Calculated properties

Within DFT-r2SCAN, FrLu3F10 (P3m1) is found to have a calculated Eg (direct) of 6.76 eV, a bandgap calculated with spin–orbit coupling (SOC) of 6.18 eV and a calculated smallest same-k valence-to-conduction gap with SOC of 6.18 eV.